Computed values

RuPt in P4/mmm, +1.6% biaxial strain in the (001) plane by GGA-PBEsol → calculated electronic band gap 0.00 eV
Tl2SnF6 in P-3m1 by HSE06@PBE → calculated electronic band gap 5.53 eV
GeS, 2D slab by GGA-PBE → calculated electronic band gap 2.47 eV
HfSn3O8 in Cmmm by HSE → calculated electronic band gap 3.66 eV
Zn3HgS4 in P3m1, +0.75% biaxial strain in the (0001) plane by GGA-PBE → calculated electronic band gap 0.79 eV
Al3Ti in P4/mmm by r²SCAN → calculated electronic band gap 0.00 eV; vs experimental value: Al3Ti (phase not stated): band gap 0 eV (metallic, no gap)
YGaAl2N4 in P3m1, on the lattice of ScGaAl2N4 by B3LYP → calculated electronic band gap 3.53 eV
WMg in Cmmm, +1.5% biaxial strain in the (001) plane by GGA-PBE → calculated electronic band gap 0.00 eV